Simulation summary

According to PBE+D3(BJ), ZnPb3O4 [P4mm] has a hole eff. mass (directional harmonic avg.) of 1.932 m_0.
According to GLLB-SC, monoclinic Ge₄SSe₂Te [No. 6] (+3% uniaxial strain along [010]) has a hole eff. mass (directional harmonic avg.) of 0.357 m_0.
At the AM05 level, rhombohedral In₂Al₃P₂As₃ [No. 160] shows a hole eff. mass (directional harmonic avg.) of 0.219 m_0.
At the r²SCAN level, elpasolite Cs₂LiLaCl₆ (remark: doubtful) shows a hole eff. mass (directional harmonic avg.) of 1.875 m_0.
At the PW91 level, Ge2Zr3O10 [R-3m] (at 2 GPa) shows a hole eff. mass (directional harmonic avg.) of 1.024 m_0.
According to rev-vdW-DF2, trigonal ScGe₂SbTe₅ [No. 156] (+1% biaxial strain in the (0001) plane) has a hole eff. mass (directional harmonic avg.) of 0.128 m_0, a strain energy Es of 1.380 meV atom⁻¹ and an average in-plane stress (tensile positive) of 0.788 GPa.
According to r²SCAN+rVV10, monoclinic K₂SnBr₆ [No. 14] (remark: doubtful) has a hole eff. mass (directional harmonic avg.) of 4.064 m_0.
At the GGA-PBE level, Li2TaNbO6 [C2] (remark: doubtful) shows a hole eff. mass (directional harmonic avg.) of 1.516 m_0.
According to GGA-PBE, tetragonal Sr₂CaTi₂O₇ [No. 107] (+0.75% biaxial strain in the (100) plane) has a hole eff. mass (directional harmonic avg.) of 1.380 m_0, a strain energy Es of 1.169 meV atom⁻¹ and an average in-plane stress (tensile positive) of 2.163 GPa.
According to optB88-vdW, monoclinic ordered W₀.₅Mo₀.₅Se₂ [No. 12] (-4.5% uniaxial strain along [010], other dimensions held) has a hole eff. mass (directional harmonic avg.) of 0.976 m_0.
According to GGA-PBE, rhombohedral ScInGa₂O₆ [No. 146] (-3.6% uniaxial strain along [1-100]) (remark: doubtful) has a hole eff. mass (directional harmonic avg.) of 1.808 m_0.
At the LDA level, trigonal InGaAlP₃ [No. 156] shows a hole eff. mass (directional harmonic avg.) of 0.227 m_0.
At the PBE+D3(BJ) level, matlockite-type SrFBr [P4/nmm] (-2% uniaxial strain along [110]) (remark: doubtful) shows a hole eff. mass (directional harmonic avg.) of 1.511 m_0.
According to GGA-PBEsol, orthorhombic SrPb₂Zr₃O₉ [No. 38] has a hole eff. mass (directional harmonic avg.) of 1.696 m_0.
At the GGA-PBEsol level, trigonal Sr₃Hf₂SnO₉ [No. 164] (+1.6% biaxial strain in the (0001) plane, other dimensions held) (remark: doubtful) shows a hole eff. mass (directional harmonic avg.) of 1.191 m_0.
At the GGA-PBE level, tetragonal Li₂TaVO₆ [No. 83] (remark: doubtful) shows a hole eff. mass (directional harmonic avg.) of 1.875 m_0.